When the intermediate of Br2-mediated oxidation of the Ga–As bond of GaCl2(H2O)–AsH2, a cluster model of GaAs, in water (3 further explicit waters, etchant at 1 mol/L, multistep oxidation; at this point: with the bond whole and no new group other than water on the metal after the oxidant has split) is calculated with ωB97M-V/SMD//B3LYP-D4, the WBI of the Ga–As bond to the leaving group is 0.38, the intrinsic atomic orbital partial charge on the central gallium atom is 0.94 e and the IAO-derived partial atomic charge on the As being displaced is 0.47 e.